Calculated properties

| Compound | Space group | Case | Theory | Remark | μ_W in the PAW sphere at defect charge state q = +2 [μ_B] | μ_W in the PAW sphere at defect charge state q = +1 [μ_B] | μ_W in the PAW sphere at defect charge state q = -1 [μ_B] |
|---|---|---|---|---|---|---|---|
| Zn4SeS3 | P-43m | W interstitial defect (W_i), an ordered alloy | DFT (r2SCAN) | the spin is unsure; a lower state may be missing | 1.52 | 0.76 | 2.10 |